Simulation summary

amorphous InGaZnO₄ generated with a cooling rate of 3 K/ps, O atom (bonded to 2 In and 1 Zn; 3.05 Å from the defect) at an O vacancy (charge 0; the missing O was bonded to 2 In and 1 Ga; nearest metals Ga at 1.5 Å, In at 1.8 Å, In at 2.4 Å, Zn at 3.2 Å and Zn at 3.2 Å) by HSE06 on r²SCAN geometries (remark: such values missed their lab check; a learned potential made the glass) => C_Q (e²qQ/h) of ¹⁷O 5.99 MHz